We ran DFT-LDA on the neutral copper vacancy (V_Cu) in Cu2ScSi2 [I4/mmm, No. 139] (25-atom cell) and found that its electronic DOS in a window of about ±0.4 eV centered on the Fermi energy is 0.278 states/eV per atom.

When InSb2Te2Se2 [P2/m, No. 10] is calculated with MS1, the electronic DOS in a window of about ±0.4 eV centered on the Fermi energy is 0.344 states/eV per atom.

We ran optPBE-vdW on a tantalum-for-zirconium substitution (Ta_Zr) in Al6ZrSc2 [P6/mmm, No. 191] (1 in 6) and found that its electronic DOS in a window of about ±0.4 eV centered on the Fermi energy is 0.405 states/eV per atom.

When the neutral tungsten vacancy (V_W) in Mo6WNb [P4/mmm, No. 123] (32-atom cell) is calculated with r2SCAN meta-GGA, the electronic DOS in a window of about ±0.4 eV centered on the Fermi energy is 0.596 states/eV per atom.

When a neutral Al-on-Au antisite in Zr2AuAl3 [R-3m] (48-atom cell) is calculated with LDA (VWN), the electronic DOS in a window of about ±0.4 eV centered on the Fermi energy is 0.697 states/eV per atom.

We ran r2SCAN meta-GGA on a cadmium-for-gallium substitution (Cd_Ga) in Ga2Mg5 [C2/c, No. 15] (1 in 8) and found that its electronic DOS in a window of about ±0.4 eV centered on the Fermi energy is 0.315 states/eV per atom.

We ran DFT-LDA on Y6ZnTe2 [P-62m] and found that its electronic DOS in a window of about ±0.4 eV centered on the Fermi energy is 1.272 states/eV per atom.

We ran HSE06 hybrid DFT on Os3YB2 [P6/mmm, No. 191] and found that its electronic DOS in a window of about ±0.4 eV centered on the Fermi energy is 0.484 states/eV per atom.

When Ni3Pd2Co3 [P3m1, No. 156] is calculated with mTASK, the electronic DOS in a window of about ±0.4 eV centered on the Fermi energy is 0.907 states/eV per atom, the spin polarization P close to the Fermi level is -70.59 % and the largest single-site spin moment (m_max) is 2.114 μ_B.

When TaTi3Ge2Si6 [C222, No. 21] is calculated with DFT-LDA, the electronic DOS in a window of about ±0.4 eV centered on the Fermi energy is 0.296 states/eV per atom.

When AlMg3B8 [P6/mmm, No. 191] is calculated with SOGGA, the electronic DOS in a window of about ±0.4 eV centered on the Fermi energy is 0.191 states/eV per atom.

When NiGe2 [Fm-3m, No. 225] is calculated with EV93, the electronic DOS in a window of about ±0.4 eV centered on the Fermi energy is 0.366 states/eV per atom.

When a neutral Pt vacancy in Rh3PtAl4 [P4/mmm] (32-atom cell) is calculated with rev-vdW-DF2, the electronic DOS in a window of about ±0.4 eV centered on the Fermi energy is 0.314 states/eV per atom.

When Nb2B3 [Cmcm, No. 63] is calculated with TPSS, the electronic DOS in a window of about ±0.4 eV centered on the Fermi energy is 0.286 states/eV per atom.

When VGaMn3Se8 [R3m, No. 160] is calculated with r2SCAN meta-GGA, the electronic DOS in a window of about ±0.4 eV centered on the Fermi energy is 0.393 states/eV per atom, the spin polarization P close to the Fermi level is 95.98 % and the largest single-site spin moment (m_max) is 3.856 μ_B.

When Ca2AuGe2 [C2/m] is calculated with BEEF-vdW, the electronic DOS in a window of about ±0.4 eV centered on the Fermi energy is 0.309 states/eV per atom.